BC₁₇Ca₃ (Amm2), spin-orbit: if heavy | isotropic Eliashberg theory in r2SCAN | Tc (isotropic Migdal–Eliashberg) 13.4 K
In₄Se₃ (Pnnm), temperature: 600, bands: hse06, carriers: holes, doping: 19 | strained cells' levels (r2SCAN, without spin-orbit coupling) | hole deformation potential Ξh 2.6 eV